Calculated properties

We ran HSE06+D3(BJ) on a sheet of TaPdTe5 (Cmcm) (2 layers) and found that its E_vac − EF is 4.84 eV.
We ran r2SCAN+SOC on the hexagonal LaAuGe (11-20) surface (P-6m2, no. 187) (11.0-Å-thick slab) and found that its E_vac − EF is 3.75 eV.
We ran DFT (r2SCAN) on the rhombohedral TiAlN2 (11-20) surface (R-3m, no. 166) (4.3-Å-thick slab) and found that its E_vac − EF is 3.55 eV.
We ran DFT-PBEsol on the (100) surface of BaAu4As2 (C2/m) (12.0 Å film) and found that its E_vac − EF is 3.74 eV.
We ran HSE12s on the monoclinic Pt2Ni5Ga2 (001) surface (C2/m, no. 12) (11.0-Å-thick slab) and found that its E_vac − EF is 4.94 eV.
When the tetragonal Nb8Mo (100) surface (I4/mmm, no. 139) (9.8-Å-thick slab) is calculated with DFT (r2SCAN), the E_vac − EF is 3.62 eV.
When the orthorhombic Ti3Pt3Ge2Si (100) surface (Imm2, no. 44) (4.2-Å-thick slab) is calculated with DFT-PBEsol, the E_vac − EF is 4.20 eV.
When the tetragonal FeCuO (100) surface (P4/nmm, no. 129) (11.3-Å-thick slab) is calculated with DFT-PBEsol (remark: not the ground state), the E_vac − EF is 4.11 eV.
We ran r2SCAN+SOC on the rhombohedral Au2AgZn4 (0001) surface (R-3m, no. 166) (13.8-Å-thick slab) (remark: doubtful) and found that its E_vac − EF is 4.20 eV.
When the orthorhombic RhPtGe2 (100) surface (Pmn2_1, no. 31) (9.1-Å-thick slab) is calculated with hybrid DFT (HSE06), the E_vac − EF is 4.73 eV.
We ran DFT (r2SCAN) on the tetragonal Ta5Rh (110) surface (P4/mmm, no. 123) (4.6-Å-thick slab) and found that its E_vac − EF is 4.47 eV.
We ran DFT (r2SCAN) on the rhombohedral Co4NiAl3 (11-20) surface (R3m, no. 160) (6.5-Å-thick slab) (remark: doubtful) and found that its E_vac − EF is 4.31 eV.
We ran DFT (r2SCAN) on the hexagonal Hf6PtP2 (10-10) surface (P-62m, no. 189) (6.3-Å-thick slab) and found that its E_vac − EF is 4.00 eV.
We ran hybrid DFT (HSE06) on the (100) surface of SrNi2Ga2 (P4/nmm) (6.3 Å film) and found that its E_vac − EF is 3.44 eV.
We ran DFT-PBEsol on the tetragonal Sc2FeAl4Ge2 (100) surface (I4/mmm, no. 139) (8.0-Å-thick slab) and found that its E_vac − EF is 4.23 eV.
We ran DFT (LDA) on the tetragonal Ti3In (100) surface (I4/mmm, no. 139) (4.0-Å-thick slab) and found that its E_vac − EF is 3.97 eV.